LaZr2Sn [Cmcm], (001) surface, 4.4 Å film; DFT (PBEsol); density of states within about 0.2 eV of the Fermi level 1.073 states/eV per atom
rhombohedral Co3Fe4 [R-3m, No. 166], (10-11) facet, slab thickness = 10.1 Å; r2SCAN meta-GGA; density of states within about 0.2 eV of the Fermi level 0.421 states/eV per atom; spin polarisation near the Fermi level -30.98 %; largest spin moment on one atom 3.209 μB
tetragonal Mn2Sc2CSi2 [I4/mmm, No. 139], (100) facet, slab thickness = 9.4 Å; DFT-LDA; density of states within about 0.2 eV of the Fermi level 0.812 states/eV per atom; spin polarisation near the Fermi level -6.43 %; largest spin moment on one atom 2.805 μB
Ti4TaRu [C2/m]; r2SCAN+D3(BJ)+SOC; density of states within about 0.2 eV of the Fermi level 1.074 states/eV per atom